According to scalar-relativistic MP2, a neutral Rb atom interacting with a neutral La atom in vacuum (ΔE = E_pair − ΣE_atom, lowest electronic state identified) (remark: not checked against measurements) has an interaction energy at a separation of 1.5 Å of 46.58 eV, an interaction energy at a separation of 1.6 Å of 33.27 eV, an interaction energy at a separation of 1.8 Å of 17.49 eV, an interaction energy at a separation of 2 Å of 9.074 eV, an interaction energy at a separation of 2.2 Å of 4.510 eV and an interaction energy at a separation of 2.4 Å of 2.185 eV.
At the scalar-relativistic MP2 level, a neutral Sb atom interacting with a neutral Re atom in vacuum (ΔE = E_pair − ΣE_atom, lowest electronic state identified) (remark: not checked against measurements) shows an interaction energy at a separation of 0.45 Å of 5778.5 eV and an interaction energy at a separation of 1 Å of 296.0 eV.
According to scalar-relativistic MP2, a neutral Se atom interacting with a neutral Tl atom in vacuum (ΔE = E_pair − ΣE_atom, lowest electronic state identified) (remark: not checked against measurements; lacks spin-orbit coupling, which matters here) has an interaction energy at a separation of 1.1 Å of 146.9 eV, an interaction energy at a separation of 1.2 Å of 93.32 eV, an interaction energy at a separation of 1.3 Å of 59.74 eV, an interaction energy at a separation of 1.4 Å of 38.15 eV, an interaction energy at a separation of 1.5 Å of 24.01 eV and an interaction energy at a separation of 1.6 Å of 14.63 eV.
According to scalar-relativistic PBE0, a neutral S atom interacting with a neutral Re atom in vacuum (ΔE = E_pair − ΣE_atom, lowest electronic state identified) (remark: not checked against measurements; lacks spin-orbit coupling, which matters here) has an interaction energy at a separation of 1 Å of 125.0 eV, an interaction energy at a separation of 1.1 Å of 78.11 eV, an interaction energy at a separation of 1.2 Å of 49.06 eV, an interaction energy at a separation of 1.3 Å of 29.26 eV, an interaction energy at a separation of 1.4 Å of 16.53 eV and an interaction energy at a separation of 1.5 Å of 8.346 eV.
At the scalar-relativistic CCSD(T) level, an isolated pair of neutral Be and Mg atoms (lowest electronic state found, relative to the separate atoms) (remark: not checked against measurements) shows an interaction energy at a separation of 0.05 Å of 9945.9 eV, an interaction energy at a separation of 0.07 Å of 6379.2 eV, an interaction energy at a separation of 0.1 Å of 3827.6 eV, an interaction energy at a separation of 0.125 Å of 2698.1 eV, an interaction energy at a separation of 0.15 Å of 1986.9 eV and an interaction energy at a separation of 0.2 Å of 1186.0 eV.
According to scalar-relativistic r2SCAN, a neutral S atom interacting with a neutral Pt atom in vacuum (ΔE = E_pair − ΣE_atom, lowest electronic state identified) (remark: not checked against measurements; lacks spin-orbit coupling, which matters here) has an interaction energy at a separation of 1 Å of 127.0 eV, an interaction energy at a separation of 1.1 Å of 76.55 eV, an interaction energy at a separation of 1.2 Å of 45.64 eV, an interaction energy at a separation of 1.3 Å of 26.27 eV, an interaction energy at a separation of 1.4 Å of 13.94 eV and an interaction energy at a separation of 1.5 Å of 6.070 eV.
According to scalar-relativistic PBE0, an isolated pair of neutral Ru and Rh atoms (lowest electronic state found, relative to the separate atoms) (remark: not checked against measurements) has an interaction energy at a separation of 0.3 Å of 11559.1 eV, an interaction energy at a separation of 0.35 Å of 7949.0 eV, an interaction energy at a separation of 0.4 Å of 5467.2 eV, an interaction energy at a separation of 0.45 Å of 3872.0 eV, an interaction energy at a separation of 0.5 Å of 2836.9 eV and an interaction energy at a separation of 0.6 Å of 1617.9 eV.
At the scalar-relativistic PBE0 level, a neutral P atom interacting with a neutral Sc atom in vacuum (ΔE = E_pair − ΣE_atom, lowest electronic state identified) (remark: not checked against measurements) shows an interaction energy at a separation of 0.45 Å of 962.1 eV, an interaction energy at a separation of 0.5 Å of 719.5 eV, an interaction energy at a separation of 0.6 Å of 434.8 eV, an interaction energy at a separation of 0.7 Å of 284.2 eV, an interaction energy at a separation of 0.8 Å of 187.7 eV and an interaction energy at a separation of 0.9 Å of 119.6 eV.
At the scalar-relativistic Hartree-Fock level, an isolated pair of neutral H and F atoms (lowest electronic state found, relative to the separate atoms) (remark: not checked against measurements) shows an interaction energy at a separation of 0.25 Å of 151.7 eV, an interaction energy at a separation of 0.3 Å of 96.45 eV, an interaction energy at a separation of 0.35 Å of 61.60 eV, an interaction energy at a separation of 0.4 Å of 39.02 eV, an interaction energy at a separation of 0.45 Å of 24.12 eV and an interaction energy at a separation of 0.5 Å of 14.17 eV.
At the scalar-relativistic MP2 level, an isolated pair of neutral Rb and Sn atoms (lowest electronic state found, relative to the separate atoms) (remark: not checked against measurements) shows an interaction energy at a separation of 1.5 Å of 35.04 eV, an interaction energy at a separation of 1.6 Å of 24.69 eV, an interaction energy at a separation of 1.8 Å of 12.41 eV, an interaction energy at a separation of 2 Å of 6.315 eV, an interaction energy at a separation of 2.2 Å of 3.196 eV and an interaction energy at a separation of 2.4 Å of 1.172 eV.
At the scalar-relativistic CCSD(T) level, a neutral Zr atom interacting with a neutral La atom in vacuum (ΔE = E_pair − ΣE_atom, lowest electronic state identified) (remark: not checked against measurements) shows an interaction energy at a separation of 0.8 Å of 635.0 eV, an interaction energy at a separation of 0.9 Å of 406.4 eV, an interaction energy at a separation of 1 Å of 268.7 eV, an interaction energy at a separation of 1.1 Å of 179.2 eV, an interaction energy at a separation of 1.2 Å of 119.7 eV and an interaction energy at a separation of 1.3 Å of 80.07 eV.
At the scalar-relativistic LDA level, a neutral Mn atom interacting with a neutral W atom in vacuum (ΔE = E_pair − ΣE_atom, lowest electronic state identified) (remark: not checked against measurements; lacks spin-orbit coupling, which matters here) shows an interaction energy at a separation of 1 Å of 117.6 eV, an interaction energy at a separation of 1.1 Å of 65.96 eV, an interaction energy at a separation of 1.2 Å of 35.40 eV, an interaction energy at a separation of 1.3 Å of 17.22 eV, an interaction energy at a separation of 1.4 Å of 6.693 eV and an interaction energy at a separation of 1.5 Å of 0.833 eV.
According to scalar-relativistic LDA, an isolated pair of neutral Li and Be atoms (lowest electronic state found, relative to the separate atoms) (remark: not checked against measurements) has an interaction energy at a separation of 0.6 Å of 32.88 eV, an interaction energy at a separation of 0.7 Å of 21.08 eV, an interaction energy at a separation of 0.8 Å of 14.54 eV, an interaction energy at a separation of 0.9 Å of 10.72 eV, an interaction energy at a separation of 1 Å of 8.316 eV and an interaction energy at a separation of 1.1 Å of 6.665 eV.
According to scalar-relativistic LDA, a neutral Rb atom interacting with a neutral Tl atom in vacuum (ΔE = E_pair − ΣE_atom, lowest electronic state identified) (remark: not checked against measurements; lacks spin-orbit coupling, which matters here) has an interaction energy at a separation of 1.8 Å of 12.52 eV, an interaction energy at a separation of 2 Å of 6.132 eV, an interaction energy at a separation of 2.2 Å of 2.862 eV, an interaction energy at a separation of 2.4 Å of 1.179 eV, an interaction energy at a separation of 2.6 Å of 0.341 eV and an interaction energy at a separation of 2.8 Å of -0.159 eV.
According to scalar-relativistic LDA, a neutral Si atom interacting with a neutral Sb atom in vacuum (ΔE = E_pair − ΣE_atom, lowest electronic state identified) (remark: not checked against measurements) has an interaction energy at a separation of 0.7 Å of 477.7 eV, an interaction energy at a separation of 0.8 Å of 289.4 eV, an interaction energy at a separation of 0.9 Å of 178.5 eV, an interaction energy at a separation of 1 Å of 113.5 eV, an interaction energy at a separation of 1.1 Å of 74.15 eV and an interaction energy at a separation of 1.2 Å of 49.08 eV.
At the scalar-relativistic MP2 level, a neutral Cl atom interacting with a neutral Ca atom in vacuum (ΔE = E_pair − ΣE_atom, lowest electronic state identified) (remark: not checked against measurements; less sure, as one determinant describes the pair poorly) shows an interaction energy at a separation of 0.5 Å of 793.2 eV.